Computed values

GeAsSe(001) (Pnna) deposited on 4H SiC(11-20)
functional: r2SCAN+rVV10 with HSE06 band edges
valence band offset ΔEv (positive if lower in the substrate): -0.101 eV
conduction band offset ΔEc (positive if lower in the substrate): -0.965 eV

MoxW1−xS2 (x = 0.25)/PtTeS heterobilayer
functional: r2SCAN+rVV10
Eb: 16.6 meV/Å²
interfacial distance: 3.32 angstrom
interfacial dipole step ΔV: -0.135 eV